Q: What does DFT (LDA) give for SnSi2 in #119 (-0.8% (110) biaxial strain)?
A: The E_strain is 1.218 meV per atom and the average in-plane normal stress (+ tensile, − compressive) is -1.020 GPa.

Task: estimate the MACE-MPA-0 (machine-learned potential) result for Ba2LiScO4 in #123 (-1% (001) biaxial strain).
Answer: E_strain 1.966 meV per atom and average in-plane normal stress (+ tensile, − compressive) -1.828 GPa

Q: What does PET-OMAD-S (machine-learned potential) give for PdAu in #166 (under biaxial strain of +1% in the (0001) plane, other dimensions fixed)?
A: The E_strain is 3.713 meV per atom and the average in-plane normal stress (+ tensile, − compressive) is 3.680 GPa.

Q: What does SevenNet-l3i5 (machine-learned potential) give for Mg2GeSiO6 in #9 (uniaxially strained by +2.4% along [010])?
A: The E_strain is 1.999 meV per atom and the applied uniaxial stress (σ > 0 for tension) is 2.243 GPa.

Q: What does PET-OMat-S (machine-learned potential) give for cotunnite (lead(II) chloride) in #62 (+3.6% (010) biaxial strain)?
A: The E_strain is 3.374 meV per atom and the average in-plane normal stress (+ tensile, − compressive) is 0.474 GPa.

Q: What does PET-MAD-S 1.6 (machine-learned potential) give for Ti6Ni16Ge7 in #225 (+1.2% (110) biaxial strain)?
A: The E_strain is 3.340 meV per atom and the average in-plane normal stress (+ tensile, − compressive) is 3.541 GPa.

Task: estimate the PET-OMat-S (machine-learned potential) result for Ir2CoNi5Si8 in #6 (+3% (001) biaxial strain).
Answer: E_strain 18.17 meV per atom and average in-plane normal stress (+ tensile, − compressive) 7.197 GPa

Task: estimate the MACE-MPA-0 (machine-learned potential) result for SnGeTi2O8 in Pmmm (+0.8% uniaxial strain along [001]).
Answer: E_strain 0.752 meV per atom and applied uniaxial stress (σ > 0 for tension) 2.720 GPa